TiCrCl6, sheet; PBE; VBM depth below vacuum 5.04 eV
MgZnSiO$_{4}$ (C2/m); r2SCAN; a 10.28 Å; b-axis length 5.944 Å; lattice parameter c 4.807 Å; crystal density 4.112 g cm⁻³; mean nearest-neighbour distance 1.770 Å; angle between the a and c axes of the conventional cell 90.01 deg
nickel (P6/mmm); PBEsol; mean density of states in a window of roughly ±0.2 eV centred on E$_{F}$ 1.982 states/eV per atom; Fermi velocity averaged over the Fermi surface 1.603 10⁵ m/s; spin polarisation near the Fermi level -80.97 %; highest spin magnetic moment among all atomic sites 0.686 μ_B; total energy with respect to the face-centered cubic phase 135.8 meV per atom [observed: Ni (fcc, Fm-3m): ordered moment 0.6 μB (for Ni, 0 K, neutron diffraction)]
Al$_{2}$SnO$_{5}$ (P-1), +1.6% biaxial strain in the (001) plane; PBE; maximum first-shell O–neighbour separation r$_{max}$ 2.050 Å; strain perpendicular to the (001) plane -1.344 %
ordered Ba$_{0.5}$Sr$_{0.5}$HfO$_3$ (P4/mmm, #123), +2.4% [001] uniaxial strain; PBEsol; a 4.108 Å; lattice parameter c 8.447 Å; crystal density 7.898 g cm⁻³; mean nearest-neighbour distance 2.236 Å; shortest Hf–neighbor distance in the first coordination shell 2.054 Å; maximum first-shell Hf–neighbour separation r$_{max}$ 2.144 Å
GaAlO$_{3}$ (Cm), -1% biaxial strain in the (001) plane; PBEsol; maximum first-shell Ga–neighbour separation r$_{max}$ 2.067 Å; strain perpendicular to the (001) plane 0.624 %
Hf$_{2}$Si$_{2}$SeS (P4mm), +1% uniaxial strain along [001]; rev-vdW-DF2; volume 17.4 Å³/atom
YScAl$_{2}$N$_{4}$ (Pmm2), -0.75% biaxial strain in the (100) plane; PBEsol; calculated smallest valence-to-conduction band gap at the same k-point 0.887 eV